Computed values

Q: What does BEEF-vdW give for the (110) surface of K2NaZnF6 (Fm-3m) (8.8 Å film)?
A: The work function is 7.91 eV.

Q: What does r2SCAN meta-GGA give for zirconium at the hafnium position (ZrHf) (next to 2 C and 4 N) in tetragonal Hf3CN2 (P4/mmm, tetragonal) (substituted fraction x = 1/24)?
A: The lattice constant a is 3.228 Å, the lattice constant c is 13.72 Å, the mean distance from the doped site to its 6 nearest neighbours is 2.307 Å and the change in volume per atom is 0.183 %.

Q: What does SCAN0 give for monoclinic Ga7InAsP7 (Pm, monoclinic) (pair in the middle configuration)?
A: The calculated widest gap near the Fermi level is 2.767 eV and the calculated gap between filled and empty levels is 2.767 eV.

Task: estimate the r2SCAN meta-GGA result for silver at the indium position (AgIn) in hexagonal In2RuHf6 (P-62m, hexagonal) (substituted fraction x = 1/6).
Answer: lattice constant a 8.107 Å, lattice constant c 3.334 Å, mean distance from the doped site to its 11 nearest neighbours 3.074 Å and change in volume per atom -0.570 %

Q: What does r2SCAN meta-GGA give for a neutral titanium-on-gallium antisite defect (TiGa) in tetragonal GaNi2Ti2 (P4/mbm, tetragonal) (30-atom simulation cell)?
A: The mean outward shift of the defect site's first shell of neighbours is 0.020 Å and the largest shift of a host atom is 0.092 Å.

Q: What does HSE03 give for a (110)-oriented orthorhombic Co3FeGe surface (Cmcm, orthorhombic) (film thickness 7.6 Å)?
A: The calculated band gap is 0.00 eV.

Q: What does r2SCAN meta-GGA give for Ge substituting for C (site 1 of 3) in B4C (Cm) (1 in 12)?
A: The lattice constant a is 8.790 Å, the lattice constant b is 5.633 Å, the lattice constant c is 5.189 Å, the mean distance from the doped site to its 6 nearest neighbours is 2.011 Å and the change in volume per atom is 3.243 %.

Q: What does r2SCAN meta-GGA give for a (110)-oriented cubic HgGd surface (Pm-3m, cubic) (film thickness 15.7 Å)?
A: The surface energy is 0.92 J/m².

Task: estimate the r2SCAN meta-GGA result for rhenium at the titanium position (ReTi) in L12 Co3Ti (Pm-3m, cubic) (substituted fraction x = 1/8) (remark: doubtful).
Answer: lattice constant a 3.574 Å, mean distance from the doped site to its 12 nearest neighbours 2.502 Å and change in volume per atom -0.983 %

Task: estimate the r2SCAN meta-GGA result for iron at the cobalt position (FeCo) in tetragonal PdPtCo2Si2 (P4mm, tetragonal) (x_Fe = 25%).
Answer: density of states within about 0.4 eV of the Fermi level 0.471 states/eV per atom, spin polarisation near the Fermi level -55.39 %, net spin moment of the cell 4.131 μB and largest spin moment on one atom 2.696 μB

Task: estimate the r2SCAN meta-GGA result for a (100)-oriented CrB-type ZrSi surface (film thickness 11.2 Å).
Answer: mean distance to the nearest neighbour 2.572 Å, distance between the film's outermost nuclei 9.719 Å and shortest distance between two atoms 2.418 Å

Task: estimate the DFT (PBEsol) result for a (110)-oriented tetragonal CoIr2Ru surface (P4/mmm, tetragonal) (film thickness 7.5 Å).
Answer: work function 5.30 eV

Task: estimate the HSE06 hybrid DFT result for a neutral aluminum-on-zirconium antisite defect (AlZr) in trigonal Al3RhIr2Zr3 (P31m, trigonal) (27-atom simulation cell).
Answer: density of states within about 0.4 eV of the Fermi level 0.434 states/eV per atom

Task: estimate the optB88-vdW result for monoclinic In2TlRbI2Cl2 (P2/m, monoclinic).
Answer: bulk modulus 17 GPa

Q: What does r²SCAN+SOC give for W substituting for V in Ti2V2GeSi (P4mm) (1 in 8)?
A: The density of states within about 0.4 eV of the Fermi level is 0.534 states/eV per atom.

Q: What does PET-OMat-S (machine-learned potential) give for monoclinic Ni6Pt3Cu5 (Cm, monoclinic)?
A: The bulk modulus is 185 GPa.